PBEsol on HSE06 geometries gives a nearest-neighbor Hf_In–V_Ga pair in monoclinic IGZO (InGaZnO₄) [#10] (Ga and Zn ordered in rows, charge -1, spin 1/2, on the In site with 6 O at a mean 2.19 Å, about C1 symmetry, nucleus: Zn with 4 O at 1.95 to 2.00 Å, 1.96 Å from the atom with the most spin, the higher in isotropic coupling's size of 2 such) a site spin magnetisation (Voronoi-cell integration) of 0.022 electrons.
ωB97M-V//ωB97X-D3(BJ) gives the gas-phase silylation Rh(acac)(cod) + SiH4 → Rh(SiH3)(cod) + Hacac (Hacac: acetylacetone (enol), acac: acetylacetonate, cod: 1,5-cyclooctadiene) an Eckart tunneling coefficient of the highest-lying transition state at 100 °C of 1, an Eckart tunneling coefficient of the highest-lying transition state at 200 °C of 1, an Eckart tunneling coefficient of the highest-lying transition state at 300 °C of 1 and an Eckart tunneling coefficient of the highest-lying transition state at 400 °C of 1.
r2SCAN+rVV10 gives the reaction Br* + H* → HBr (ligand's removal by adsorbed hydrogen; following HBr → Br* + H*) on clean Ru(0001) (surface cell area 1.01 nm²) (remark: not checked against measurements) a reaction energy ΔEr to the isolated products of 3.00 eV, a ΔE_rxn (adsorbed products, before desorption) of 2.41 eV and a desorption energy E_des (gaseous product) of 0.59 eV.
r2SCAN+rVV10//rev-vdW-DF2 predicts that CH₃CCH₂ adsorbed on the N termination of epsilon-TaN(101̄1) (remark: the same calculation in rev-vdW-DF2 missed its lab check) has a ΔEf [CH₄(g)/H₂(g) reference] of 1.20 eV.
LAK on r2SCAN geometries gives an O atom (neighbours Ga at 1.87 Å (which has 4 O), Ga at 1.91 Å (4 O), Ga at 1.94 Å (4 O); 2.06 Å from the defect) at an O vacancy (charge +2; the missing O was bonded to 3 Ga; nearest metals Ga at 1.9 Å, Ga at 2.0 Å, Ga at 2.1 Å, Ga at 2.7 Å and Ga at 2.9 Å) in Ga₂O₃ in the amorphous state (remark: such values missed their lab check; a learned potential made the glass) a ¹⁷O quadrupolar coupling constant C_Q of 6.43 MHz and a quadrupole asymmetry parameter η of 0.19.
transition-state theory on r2SCAN+rVV10 predicts that the reaction O-H* + Ru(PhEt)(Et-chd) → O-Ru(PhEt)(Et-chd·H)* (Ru(PhEt)(Et-chd) = (1-ethyl-1,4-cyclohexadiene)(ethylbenzene)ruthenium) at a full inhibitor layer of trimethoxy(propyl)silane (bound by Si(nPr)(OMe)3 + H* → SiC5H13O2* + CH4O; 2.8 per nm²) on a-SiO₂ slab with 4.1 surface OH per nm² (10 Pa gas pressure, 1.45 nm² cell) (remark: not checked against measurements; a structure isn't fully relaxed; crowded by its periodic images; from a constrained structure, not a true saddle; one patch of a glass that a learned potential made; the slab has a lower form; with estimated vibrations) has a log10 A (s⁻¹), reaction from the adsorbed state, 250 °C of 13.0 and a log10 of the forward rate constant from the adsorbed state (s⁻¹) at 250 °C of -45.3.
transition-state theory on r2SCAN+rVV10 predicts that the reaction MoO2Cl2 → MoO2Cl* + Cl* on amorphous HfO2 with 6.7 OH per nm² (1.19 nm² cell, gas at 10 Pa) (remark: this method missed its lab check on sticking probabilities; a higher saddle may lie on the way; one patch of a glass that a learned potential made; other bonds change too; the saddle may be that of another motion) has a log10 A (s⁻¹), reaction from the adsorbed state, 250 °C of 13.4 and a log10 of the forward rate constant from the adsorbed state (s⁻¹) at 250 °C of 11.7.
B2GP-PLYP-D3(BJ)//ωB97X-D3(BJ) predicts that gaseous CoH (name: cobalt monohydride) (remark: not checked against measurements; spin-contaminated; an electronic state is unsure) has a first vertical ionization energy of 7.49 eV, an adiabatic ionization energy of 7.50 eV and an electron affinity (vertical) of 0.67 eV.
LDA on r2SCAN+rVV10 geometries predicts that a P4mm BaTiO₃(001) slab between two LaO-terminated LaNiO₃(001) electrodes held at the same potential (thickness 17 cation planes, terminated by TiO₂, LaNiO₃ in the cubic perovskite structure strained to match the ferroelectric, abrupt junctions, single-domain state) (remark: the same calculation in r2SCAN+rVV10 missed its lab check; carriers spilled into the film in r2SCAN+rVV10, so barriers and fields reflect a pinned band edge, not the interface; includes any change in the interface's bonding) has a switching-induced shift of the electron injection barrier (P away from minus toward the electrode) of 0.85 eV.
HISS predicts that a nearest-neighbor Sb_Si–V_Si pair in diamond cubic silicon [#227] (spin magnetic moments of 1 and 0 μB in charge states 0 and -1, respectively, metastable in charge state 0) (remark: the spin is unsure; may be a broken-symmetry spin state; it has rearranged away from the named sites; a lower electronic state was found; such values missed their lab check) has a Franck–Condon shift dFC in charge state 0, from the geometry of charge state -1 of 0.50 eV and a Franck–Condon shift dFC in charge state -1, from the geometry of charge state 0 of 0.57 eV.
optB86b-vdW on r2SCAN geometries predicts that Mo migration by the vacancy mechanism in Zr [P63/mmc] (on Zr's site, paired with a vacancy of Zr) (remark: not checked against measurements; a lower path may be missing) has a migration barrier within the (001) plane of 0.61 eV, an upper bound on the 3D migration barrier of 0.74 eV and a highest transition-state energy among the impurity hops, referenced to the ground-state impurity–vacancy complex of 0.61 eV.
DFT-r2SCAN predicts that N on O's site in amorphous In-Ga oxide (In:Ga = 1:5) (charge -1, as a nitride ion, with N bonded to Ga at 1.91 Å, Ga at 1.92 Å, Ga at 1.92 Å, Ga at 1.99 Å) (remark: a learned potential made the glass) has a maximum harmonic wavenumber ν̃_max of the defect atoms, host held fixed of 680 1/cm and a Bader effective charge of that N of -1.64 e.